Computed values

rhombohedral Ba2BiSbO6 (space group R-3) / r2SCAN / theoretical density: 7.41 g/cm³ / signed distance to the hull of all other phases (positive above): -42 meV/atom / atomization energy per atom: 4.83 eV/atom
CaCoTi(AsO4)3 (space group R3c) / r2SCAN+U / bulk modulus K: 118 GPa
Na8Ag3 (space group R-3m) / r2SCAN+rVV10 / hyperbolic bandwidth: 0.00 eV / chroma in the L*a*b* color space: 2 / L* colour parameter: 94 / CIELAB a*: -1 / CIE b*: 2 / lowest principal plasma energy: 4.65 eV
monoclinic Sc5SbTe5 (space group Cm) / r2SCAN / ΔEf: -1.35 eV/atom